Computed values

Ca2ZnO2Cl2 (I4/mmm) | DFT (PBE) | formation energy: -2.37 eV/atom
Cu₂SeI₂ (Pmmm), lattice parameters set to Cu₂SeBr₂ values | DFT (LDA) | DOS within ~0.2 eV of EF: 0.784 states/eV per atom